First-principles data

Formula, Case, Method, Remark, Result
solid Pb(C9H16NS2)2 (C9H16NS2 has SMILES CCN(C(=S)[S-])C1CCCCC1), "molecular crystal, SG P-1, 2 f.u./primitive cell", r2SCAN-D4//rev-vdW-DF2, "the same calculation in rev-vdW-DF2 missed its lab check on differences between like compounds; melting and decomposition are ignored; this method overstates metal-organics' vapor pressures, on average over tenfold", base-10 logarithm of the vapor pressure in Pa at 25 °C -11.2; base-10 logarithm of the vapor pressure in Pa at 275 °C 2.6; base-10 logarithm of the vapor pressure in Pa at 325 °C 4.0; base-10 logarithm of the vapor pressure in Pa at 375 °C 5.1; solid–vapour equilibrium temperature at 1 Torr 531 K
solid Ti(C5H4tBu)(C5H7N2)Cl2 (C5H7N2 has SMILES Cc1cc(C)[n-]n1), "molecular crystal, SG P-1, 2 f.u./primitive cell", PBE0-D4//rev-vdW-DF2, "the same calculation in rev-vdW-DF2 missed its lab check on differences between like compounds; melting and decomposition are ignored; this method overstates metal-organics' vapor pressures, on average over tenfold", base-10 logarithm of the vapor pressure in Pa at 25 °C -1.5; base-10 logarithm of the vapor pressure in Pa at 100 °C 2.3; base-10 logarithm of the vapor pressure in Pa at 150 °C 4.1; base-10 logarithm of the vapor pressure in Pa at 200 °C 5.5; solid–vapour equilibrium temperature at 1 Torr 368 K
solid Bi(O2CCF3)3, "molecules joined by long bonds, space group P21/c, 4 formula units per primitive cell", r2SCAN+rVV10//rev-vdW-DF2, the same calculation in rev-vdW-DF2 missed its lab check on differences between like compounds; melting and decomposition are ignored; a very soft mode may overstate the entropy and pressure, base-10 logarithm of the vapor pressure in Pa at 25 °C -13.4; base-10 logarithm of the vapor pressure in Pa at 175 °C -2.8; base-10 logarithm of the vapor pressure in Pa at 225 °C -0.8; base-10 logarithm of the vapor pressure in Pa at 275 °C 0.9; solid–vapour equilibrium temperature at 1 Torr 591 K
solid Mo(C5H4tBu)2H2, "molecular crystal, SG P-1, 2 f.u./primitive cell", r2SCAN-D4//rev-vdW-DF2, "the same calculation in rev-vdW-DF2 missed its lab check on differences between like compounds; melting and decomposition are ignored; this method overstates metal-organics' vapor pressures, on average over tenfold", base-10 logarithm of the vapor pressure in Pa at 25 °C -0.8; base-10 logarithm of the vapor pressure in Pa at 75 °C 1.8; base-10 logarithm of the vapor pressure in Pa at 125 °C 3.7; base-10 logarithm of the vapor pressure in Pa at 175 °C 5.2; solid–vapour equilibrium temperature at 1 Torr 356 K
solid Ho(O2CtBu)3, "chain structure, space group P63/m, an ordered model of a disordered crystal", rev-vdW-DF2, "this method missed its lab check on differences between like compounds; melting and decomposition are ignored; this method overstates metal-organics' vapor pressures, on average over tenfold; the volume may be wrong, to judge by measurements; a very soft mode may overstate the entropy and pressure; this functional's sublimation energies depend on the pseudopotentials", base-10 logarithm of the vapor pressure in Pa at 25 °C -23.1; base-10 logarithm of the vapor pressure in Pa at 375 °C 0.5; base-10 logarithm of the vapor pressure in Pa at 425 °C 1.9; base-10 logarithm of the vapor pressure in Pa at 475 °C 3.2; solid–vapour equilibrium temperature at 1 Torr 705 K
solid Cr(C10H9)2 (C10H9 has SMILES Cc1cc2cccc[c-]2c1), "molecular crystal, space group P21/c, 2 formula units per primitive cell", PBE0-D4//rev-vdW-DF2, "the same calculation in rev-vdW-DF2 missed its lab check on differences between like compounds; melting and decomposition are ignored; this method overstates metal-organics' vapor pressures, on average over tenfold", base-10 logarithm of the vapor pressure in Pa at 25 °C -2.4; base-10 logarithm of the vapor pressure in Pa at 100 °C 1.5; base-10 logarithm of the vapor pressure in Pa at 150 °C 3.3; base-10 logarithm of the vapor pressure in Pa at 200 °C 4.7; solid–vapour equilibrium temperature at 1 Torr 390 K
solid Os(C8H10O)(acac)2 (C8H10O has SMILES C1=CC2CC=CC(C1)O2), "hypothetical P-1 molecular crystal with 2 formula units in the primitive cell, packing taken from the Ru analog", r2SCAN+rVV10//rev-vdW-DF2, the same calculation in rev-vdW-DF2 missed its lab check on differences between like compounds; melting and decomposition are ignored, base-10 logarithm of the vapor pressure in Pa at 25 °C -7.7; base-10 logarithm of the vapor pressure in Pa at 125 °C -1.2; base-10 logarithm of the vapor pressure in Pa at 175 °C 0.9; base-10 logarithm of the vapor pressure in Pa at 225 °C 2.6; solid–vapour equilibrium temperature at 1 Torr 482 K
solid Hf(C15H39N4Si3)(NHtBu) (C15H39N4Si3 has SMILES C[Si](C)(C)[N-]CCN(CC[N-][Si](C)(C)C)CC[N-][Si](C)(C)C), "molecular crystal, space group Cc, 2 formula units per primitive cell, hypothetical packing copied from the Zr analogue, an ordered model of a disordered crystal", r2SCAN-D4//rev-vdW-DF2, "the same calculation in rev-vdW-DF2 missed its lab check on differences between like compounds; melting and decomposition are ignored; this method overstates metal-organics' vapor pressures, on average over tenfold", base-10 logarithm of the vapor pressure in Pa at 25 °C -2.7; base-10 logarithm of the vapor pressure in Pa at 150 °C 3.2; base-10 logarithm of the vapor pressure in Pa at 200 °C 4.7; base-10 logarithm of the vapor pressure in Pa at 250 °C 5.9; solid–vapour equilibrium temperature at 1 Torr 393 K
solid Pd(C8H11O2)2 (C8H11O2 has SMILES CC(=O)C1=C([O-])CCCC1), "molecular crystal, space group Pbca, 4 formula units per primitive cell", rev-vdW-DF2, "this method missed its lab check on differences between like compounds; melting and decomposition are ignored; this method overstates metal-organics' vapor pressures, on average over tenfold; this functional's sublimation energies depend on the pseudopotentials", base-10 logarithm of the vapor pressure in Pa at 25 °C -10.7; base-10 logarithm of the vapor pressure in Pa at 225 °C 0.7; base-10 logarithm of the vapor pressure in Pa at 275 °C 2.2; base-10 logarithm of the vapor pressure in Pa at 325 °C 3.5; solid–vapour equilibrium temperature at 1 Torr 546 K
solid C10H24Cl2GeN6 (SMILES CN(C)C(=[N][Ge]([Cl])([Cl])[N]=C(N(C)C)N(C)C)N(C)C), "molecular crystal, SG P21/c, 4 f.u./primitive cell", PBE0-D4//rev-vdW-DF2, the same calculation in rev-vdW-DF2 missed its lab check on differences between like compounds; melting and decomposition are ignored, base-10 logarithm of the vapor pressure in Pa at 25 °C -2.8; base-10 logarithm of the vapor pressure in Pa at 125 °C 2.4; base-10 logarithm of the vapor pressure in Pa at 175 °C 4.1; base-10 logarithm of the vapor pressure in Pa at 225 °C 5.4; solid–vapour equilibrium temperature at 1 Torr 392 K
solid Au(C9H18N2)(hmds) (C9H18N2 has SMILES CC(C)N1[C-]=[N+](C(C)C)CC1), "molecular crystal, SG C2/c, 2 f.u./primitive cell", r2SCAN-D4//rev-vdW-DF2, "the same calculation in rev-vdW-DF2 missed its lab check on differences between like compounds; melting and decomposition are ignored; this method overstates metal-organics' vapor pressures, on average over tenfold", base-10 logarithm of the vapor pressure in Pa at 25 °C -3.7; base-10 logarithm of the vapor pressure in Pa at 125 °C 2.1; base-10 logarithm of the vapor pressure in Pa at 175 °C 3.9; base-10 logarithm of the vapor pressure in Pa at 225 °C 5.4; solid–vapour equilibrium temperature at 1 Torr 400 K
solid Bi2(Et)4, "molecular crystal, SG P21/c, 2 f.u./primitive cell", PBE0-D4//rev-vdW-DF2, "the same calculation in rev-vdW-DF2 missed its lab check on differences between like compounds; melting and decomposition are ignored; this method overstates metal-organics' vapor pressures, on average over tenfold", base-10 logarithm of the vapor pressure in Pa at 0 °C -0.5; base-10 logarithm of the vapor pressure in Pa at 25 °C 1.0; base-10 logarithm of the vapor pressure in Pa at 50 °C 2.3; base-10 logarithm of the vapor pressure in Pa at 100 °C 4.4; solid–vapour equilibrium temperature at 1 Torr 319 K